Simulation summary

## HgZn3Te4 (space group Pmn21, no. 31), lithium at the mercury position
DD-RSH-CAM results
transition level above valence band (0/-1): 0.05 eV
transition level below conduction band (0/-1): 1.99 eV

## InAsS3 (space group Cmc21, no. 36), sulfur-on-indium antisite
r2SCAN+rVV10 with HSE06 band edges results
remark: further charges may be stable
transition level above valence band (+1/0): 1.49 eV
transition level below conduction band (+1/0): 0.01 eV